{"compound": "Pd8SnAs2", "space_group": "C2/m", "method": "DFT (r2SCAN)", "⟨V_Bader⟩(Pd) [Å^3]": 16.7, "⟨V_Bader⟩(Sn) [Å^3]": 16.5, "⟨V_Bader⟩(As) [Å^3]": 13.8}